anatase HfO2 (space group I41/amd, #141)
functional: DFT-r2SCAN
net moment: 0.00 μB per atom

TlAlF4 (space group C2/c)
functional: DFT-HSE06
net moment: 0.00 μB per atom

MgGaCl3 (space group R3m)
functional: r2SCAN+rVV10
net moment: 0.00 μB per atom

HgPtS2 (space group P21/c, #14)
functional: r2SCAN+rVV10
net moment: 0.00 μB per atom